First-principles data

compound  space group  case  functional  quadrupolar coupling constant C_Q of ¹¹⁵In [MHz]  site spin magnetisation (Voronoi-cell integration) [electrons]
InGaZnO4  #10  Sn–vacancy defect pair (Sn_In–Va_Ga), Ga and Zn ordered in rows, charge -1, spin 1/2, on the In site with 6 O at a mean 2.19 Å, about C1 symmetry, nucleus: In with 6 O at 2.13 to 2.31 Å, 4.82 Å from the atom with the most spin  DD-PBE0 on HSE06 geometries  218  0.000
bixbyite In2O3  #206  Al on the In site, charge +1, spin 1/2, on the In site with 6 O at a mean 2.19 Å, about C2 symmetry, nucleus: In with 5 O at 2.11 to 2.19 Å, 2.53 Å from the atom with the most spin, mean of 2 alike  DD-PBE0 on HSE06 geometries  -134  0.000